Calculated properties

According to harmonic transition-state theory on rev-vdW-DF2, SiH(CH<sub>3</sub>)<sub>2</sub>(ads) → Si(CH<sub>3</sub>)<sub>2</sub>(ads) + H(ads) on the Ir(111) surface (remark: this method missed its lab check on barriers; no saddle was found on the path) has a log10 of the forward rate constant in s⁻¹ (200 °C) of 13.0, a log10 of the forward rate constant in s⁻¹ (300 °C) of 13.1, a log10 of the forward rate constant in s⁻¹ (400 °C) of 13.1 and a log10 of the backward rate constant in s⁻¹ (300 °C, per site at unit coverages) of 3.0.
According to RPBE//rev-vdW-DF2, the surface reaction cyclo[CH(SiCl)CHCHCHCH](ads) → cyclo[CH(Si)CHCHCHCH](ads) + Cl(ads) on CoSi<sub>2</sub>(110) with mixed Co/Si termination (remark: not checked against measurements) has a reaction energy (each species adsorbed separately) of -0.23 eV.
At the r²SCAN level, diffusion of interstitial nitrogen in AlIr (Pm-3m) (remark: not checked against measurements; the real crystal is probably full of vacancies, unlike this ideal one) shows a migration barrier for diffusion in three dimensions (without zero-point energy) of 0.55 eV and a migration barrier for diffusion in three dimensions (with zero-point energy) of 0.54 eV.
According to ωB97M-V//PBE0-D3(BJ), the gas-phase reaction Ir(Me-amd)(CO)2 + H2 → IrH(CO)2 + HMe-amd (Me-amd: N,N'-dimethylacetamidinato) (remark: not checked against measurements) has a reaction enthalpy at 298 K of 165.4 kJ/mol, a Gibbs energy of reaction at 298 K and 1 bar of 145 kJ/mol, a Gibbs energy of reaction at 500 K and 1 bar of 128 kJ/mol and a Gibbs energy of reaction at 700 K and 1 bar of 111 kJ/mol.